Computed values

Compound	Case	Functional	Remark	Nuclear quadrupole coupling constant C_Q of ¹⁷O [MHz]
amorphous form of InGaZnO₄	O atom (bonded to 2 Ga and 1 Zn; 2.81 Å from the defect) at an O vacancy holding one H (charge +1; as H on metal; the missing O was bonded to 1 In and 3 Ga; nearest metals Ga at 2.0 Å, Ga at 2.3 Å, Ga at 2.4 Å, In at 2.5 Å and Ga at 3.7 Å)	HSE06 on r2SCAN geometries	such values missed their lab check; a learned potential made the glass	5.57